DFT results

crystal; case; theory; remark; TS energy relative to isolated reactants [eV]; ΔE‡_rev [eV]
(101) surface of α-cristobalite SiO2 with a single-silanol density of 4.9 nm⁻²; "etch step (*O)3ZrF + HCl(g) → (*O)2ZrClF···*OH (HCl adding across the Zr-O back bond; Zr in place of the reacting Si atom), 1.63 nm² cell"; rev-vdW-DF2//r2SCAN+rVV10; r2SCAN+rVV10 missed its lab check on barriers; -0.20; 0.38